DFT results

* ferroelectric LN, R3c symmetry prior to optimization: r²SCAN (remark: doubtful: it includes the strain energy of another functional's geometry) ΔE relative to R-3 -31.42 meV per atom
* carbon (C) (Ia-3): PBE+D3 ΔE relative to R-3 -123.2 meV per atom
* cyclododecasulfur (sulphur): LDA ΔE relative to R-3 -4.55 meV per atom
* TiFeO3 (R3c): GGA-PBE (remark: doubtful: it includes the strain energy of another functional's geometry) ΔE relative to R-3 33.60 meV per atom
* MgRuO3 (Pnma): r2SCAN+rVV10 (remark: doubtful: it includes the strain energy of another functional's geometry) ΔE relative to R-3 4.23 meV per atom
* cadmium titanium oxide (CdTiO3) (Pnma): GGA-PBEsol ΔE relative to R-3 26.67 meV per atom
* Ba2LaSbO6 (Fm-3m): r²SCAN ΔE relative to R-3 9.46 meV per atom
* potassium metaantimonate (KSbO3) (Fd-3m): GGA-PBEsol ΔE relative to R-3 26.04 meV per atom
* monoclinic Ba2BiTaO6: LDA (remark: doubtful: it includes the strain energy of another functional's geometry) ΔE relative to R-3 -0.75 meV per atom